Calculated properties

| Crystal | Symmetry | System | Method | Remark | Result |
|---|---|---|---|---|---|
| MnAl3 | P-3m1 | - | DFT-r2SCAN | - | average vacancy-set energy 1.15 eV |
| orthorhombic bismuth chromite(100) slab | - | - | HSE06, as a correction to r2SCAN+U+rVV10 | about 0.8 eV less on a face of like energy | HSE06-calculated ionization energy (IE) 5.81 eV; HSE06 electron affinity 2.49 eV |
| Zr4SnSi7 | P-1 | - | DFT-r2SCAN | - | theoretical density 5.35 g cm⁻³; formation energy with respect to competing phases 103 meV atom⁻¹; cohesion energy 5.45 eV atom⁻¹; Fermi-level density of states 0.21 per eV per atom |
| Ni8GeSi7 | P-1 | interstitial F atom | DFT-r2SCAN | with the framework broken | F binding energy (one added atom) -0.09 eV |
| BeGeAsP | I2_12_12_1 | - | a search for surface states (r2SCAN) | - | theoretical total in-gap energy width of surface states 0.47 eV; theoretical in-gap extent of occupied surface states above the bulk VBM 0.00 eV; theoretical extent of unoccupied surface states into the band gap 0.47 eV |
| Zr15N16(13-1) slab | P-1 | - | DFT-r2SCAN | - | r2SCAN molecular adsorption energy of H2O -0.92 eV |
| Gd3Ir2In4 | P-6 | - | DFT-r2SCAN | - | theoretical density 10.58 g cm⁻³; formation energy with respect to competing phases -13 meV atom⁻¹; cohesion energy 4.72 eV atom⁻¹; Fermi-level density of states 0.55 per eV per atom |
| ZrCoZn | Cmcm | (010) surface, slab: large | DFT-r2SCAN | - | adsorption energy E_ads of H at the r2SCAN level -0.59 eV |
| BaAg2In2(111) slab | Pnma | - | DFT-r2SCAN | - | surface energy γ 0.70 J m-2 |
| pyrochlore erbium stannate | - | - | DFT-HSE06 | 4f levels left out | theoretical lowest direct bandgap 4.52 eV |
| Cd2Ge2AsP3 | C2 | - | r2SCAN with spin-orbit coupling | - | valence-band-edge valley splitting calculated with r²SCAN 0.000 meV |
| CuAu-ordered CuInTe2 | P-4m2 | neutral Cu vacancy, Cu-rich | r2SCAN+rVV10 | - | energy of formation 0.17 eV |